Computed values

Within MACE-MPA-0 (machine-learned potential), MgY5Mn3Ni3 (space group Imm2, no. 44) is found to have a volume per atom of 20.3 Å³ per atom.

Pt3Pd2Cu (space group P-3m1, no. 164) (under 9 GPa) was studied in vdW-DF3-opt2, where its volume per atom equals 14.1 Å³ per atom.

Within PET-OMAD-S (machine-learned potential), Ag7Cu (space group P4/mmm, no. 123) is found to have a volume per atom of 16.0 Å³ per atom.

La5Sn2O12 (space group C2/m, no. 12) was studied in SevenNet-0 (machine-learned potential), where its volume per atom equals 16.1 Å³ per atom.

Within HSE06, Ta4RhAl (space group I422, no. 97) is found to have a volume per atom of 17.0 Å³ per atom.

NbVBr6 (space group Fm-3m) (at 2 GPa) was studied in PBEsol, where its volume per atom equals 31.3 Å³ per atom.

MgZnGe (space group P6_3/mmc, no. 194) was studied in r²SCAN, where its volume per atom equals 18.6 Å³ per atom.

vanadium diselenide (space group R3m, no. 160) (under 0.5 GPa) was studied in r²SCAN+D3(BJ), where its volume per atom equals 20.0 Å³ per atom.

Within MACE-MPA-0+D3(BJ) (machine-learned potential), Te2Se (space group P6_3mc, no. 186) (remark: doubtful: it relaxed to a cell whose proportions differ from the given one's by over 8%) is found to have a volume per atom of 28.6 Å³ per atom.

Within PBEsol, ordered PbGe0.75Sn0.25 (space group Cmm2, no. 35) is found to have a volume per atom of 33.0 Å³ per atom.

Pt2Cu (space group Fd-3m, no. 227) was studied in SCAN+rVV10, where its volume per atom equals 15.5 Å³ per atom.

Ti3Mo5 (space group Imm2, no. 44) was studied in PBEsol, where its volume per atom equals 15.3 Å³ per atom.

La2NTeF (space group C2/m) was studied in PBEsol, where its volume per atom equals 22.7 Å³ per atom.

ordered Mg0.6Hg0.2Zn0.2Te (space group R3m, no. 160) was studied in PET-MAD-S 1.6 (machine-learned potential), where its volume per atom equals 33.0 Å³ per atom.

InGa2TeSe2 (space group P3m1, no. 156) (-1% (0001) biaxial strain) was studied in PET-OMAD-S+D3(BJ) (machine-learned potential), where its volume per atom equals 25.6 Å³ per atom.

Within PET-OMat-S (machine-learned potential), PbCd3SeTe3 (space group Pmm2, no. 25) is found to have a volume per atom of 37.5 Å³ per atom.

HfZr2NbO8 (space group I4/mmm, no. 139) was studied in r²SCAN, where its volume per atom equals 10.7 Å³ per atom.

LiCuAlGaSe4 (space group Ama2) was studied in PET-OMAD-S (machine-learned potential), where its volume per atom equals 21.8 Å³ per atom.

Within vdW-DF-cx, MgTiIrAl (space group F-43m) is found to have a volume per atom of 15.0 Å³ per atom.

ScBN2 (space group C2/m, no. 12) (ε_[100] = -1%, uniaxial) was studied in PET-OMat-S (machine-learned potential), where its volume per atom equals 9.3 Å³ per atom.

Pt2Ni3Al5 (space group C2/m) (+3% biaxial strain in the (001) plane) was studied in PET-OMAD-S (machine-learned potential), where its volume per atom equals 13.3 Å³ per atom.

Within PET-OMAD-S (machine-learned potential), CaIrPb2 (space group Cmcm) (-2% biaxial strain in the (001) plane) is found to have a volume per atom of 23.4 Å³ per atom.

Within SevenNet-l3i5 (machine-learned potential), TaFe2P2 (space group P-3m1, no. 164) is found to have a volume per atom of 13.4 Å³ per atom.

UNi4Al (space group F-43m) (+3% biaxial strain in the (001) plane) was studied in LDA+SOC, where its volume per atom equals 13.0 Å³ per atom.

AsOFCl2 (space group P2_1/c, no. 14) was studied in PET-OMat-S+D3(BJ) (machine-learned potential), where its volume per atom equals 23.1 Å³ per atom.

NaLiBeGeSe4 (space group I-4, no. 82) (ε_[001] = -1%, uniaxial) was studied in revTPSS, where its volume per atom equals 23.1 Å³ per atom.

Within PBEsol, Y2TaNbO8 (space group P2) is found to have a volume per atom of 12.1 Å³ per atom.

Hf3Ru4Al (space group R-3m, no. 166) was studied in PET-OMat-S (machine-learned potential), where its volume per atom equals 16.2 Å³ per atom.

Within HSE12s, Pd3Au2Ga2 (space group C2/m, no. 12) is found to have a volume per atom of 16.1 Å³ per atom.

Within r²SCAN, Zr4N3 (space group C2/m, no. 12) is found to have a volume per atom of 13.9 Å³ per atom.

Within PBEsol+D3(BJ), Na3TeF (space group Pm-3m) (+0.5% biaxial strain in the (001) plane) is found to have a volume per atom of 19.2 Å³ per atom.

Within PBEsol, ordered Ta0.25Nb0.75As0.5P0.5 (space group Cm, no. 8) (+2.25% (001) biaxial strain) is found to have a volume per atom of 16.7 Å³ per atom.